HSEsol predicts that the Co₄NiAl₅(110) surface [P4/mmm, #123] (8.0 Å thick film) (remark: doubtful: it includes the strain energy of another functional's geometry) has a surface energy of 2.48 J/m².
rMS-RPBEl gives Pd at the Au position in Ba₂AuAg₃Sn₄ [P4̄m2, #115] (1/4 substitution) (remark: doubtful: it includes the strain energy of another functional's geometry) a substitution energy of -0.22 eV.